1. In2AsSb [I-42d]: PET-OMAD-S (machine-learned potential) E_f -0.1 eV atom⁻¹
2. tetragonal Co4Ni (110) surface [I4/m], t_film = 3.9 Å: vdW-DF-C09 DOS within ~0.2 eV of EF 1.288 states/eV per atom, spin polarisation near the Fermi level -74.49 %, largest local magnetic moment (spin contribution) 1.942 μB
3. LaBi3In4O12 [Pm]: revTPSS conduction-band effective mass 0.96 mₑ
4. Ir4Al [I4/m]: PBEsol DOS within ~0.2 eV of EF 0.740 states/eV per atom, GH 153.6 GPa, E_Hill 397.0 GPa, C11 478.6 GPa, C12 249.8 GPa, C13 238.8 GPa